When the reaction Ga(C2H5)2* → GaC2H5* + H* + C2H4(g) (β-hydride elimination; the group's β H atom goes to a surface Ge atom that is three or more bonds from its site) at the two atoms of one dimer (Ge-Ga(C2H5)2 and Ge-H) on Ge(001) 2×1 surface without co-adsorbates (2.56 nm² surface cell) is calculated with transition-state theory on HSE06-D3(BJ)//r2SCAN+rVV10 (remark: not checked against measurements; the surface rearranged as it relaxed), the log10 of the rate constant of crossing the barrier in s⁻¹ (300 °C) is 4.1, the log10 of the rate constant of crossing the barrier in s⁻¹ (400 °C) is 5.3 and the log10 of the rate constant of crossing the barrier in s⁻¹ (500 °C) is 6.3. When the reaction O-H* + WCl6 → O-WCl5* + HCl (first ligand exchange) on α-cristobalite SiO2(101) with a single-silanol surface concentration of 4.9 × 10¹⁴ cm⁻² (1.63 nm² supercell) is calculated with transition-state theory on HSE06-D3(BJ)//r2SCAN+rVV10 (remark: r2SCAN+rVV10 missed its lab check on barriers; a lower path may exist), the log10 of the rate constant of crossing the barrier in s⁻¹ (from the adsorbed state, 300 °C) is 4.9 and the log10 of the rate constant of crossing the barrier in s⁻¹ (from the adsorbed state, 400 °C) is 5.9. When the etch step (*N)2(*NH)SiF + HF(g) + HF(g) → (*N)2SiF2···*NH2 + HF(g) (HF adding across the Si-N back bond (to *NH), with a second HF as the proton's relay) on β-Si3N4(0001) with 6.0 NH2 and 6.0 NH per nm² (1.50 nm² cell) is calculated with transition-state theory on ωB97M-V//r2SCAN+rVV10 with a CCSD(T) cluster correction (remark: r2SCAN+rVV10 missed its lab check on barriers; a higher saddle may lie on the way; the products lie above the transition state), the log10 of the rate constant of crossing the barrier in s⁻¹ (from the adsorbed state, 25 °C) is -7.4, the log10 of the rate constant of crossing the barrier in s⁻¹ (from the adsorbed state, 250 °C) is 1.0 and the log10 of the rate constant of crossing the barrier in s⁻¹ (from the adsorbed state, 600 °C) is 5.4. We ran transition-state theory on HSE06-D3(BJ)//r2SCAN+rVV10 on the reaction O-H* + O-SiH2(NEt2)* → (O)2SiH2* + HNEt2 (later ligand exchange; following O-H* + SiH2(NEt2)2 → O-SiH2(NEt2)* + HNEt2; the grafted Si is bonded to one O of the surface) on (OH + H)/Si(100)-(2×1) at one pair per dimer with all OH along the same edge of the row (1.18 nm² supercell) (remark: r2SCAN+rVV10 missed its lab check on barriers; may be largely strain) and found that its log10 of the rate constant of crossing the barrier in s⁻¹ (100 °C) is 0.3, its log10 of the rate constant of crossing the barrier in s⁻¹ (200 °C) is 2.8, its log10 of the rate constant of crossing the barrier in s⁻¹ (300 °C) is 4.5 and its log10 of the rate constant of crossing the barrier in s⁻¹ (400 °C) is 5.7. When the etch step (*Ge)(*Si)(*SiH)GeF + HF(g) + H2O(g) → (*Ge)(*Si)GeF2 + *SiH2 + H2O(g) (HF breaking the Ge-Si dimer bond, with H2O as the proton's relay) on Si0.5Ge0.5(100)-(2×1):H (one H per dimer atom) (reacting Ge (pre-reaction bonds Ge–F 1.77, Ge–Si 2.40/2.46, Ge–Ge 2.44 Å), 2.46 Å bond broken, 1.22 nm² slab cell) is calculated with transition-state theory on r2SCAN+rVV10 (remark: this method missed its lab check on barriers; one random arrangement of the alloy), the log10 of the rate constant of crossing the barrier in s⁻¹ (from the adsorbed state, 25 °C) is -11.0, the log10 of the rate constant of crossing the barrier in s⁻¹ (from the adsorbed state, 250 °C) is -1.1 and the log10 of the rate constant of crossing the barrier in s⁻¹ (from the adsorbed state, 600 °C) is 4.1.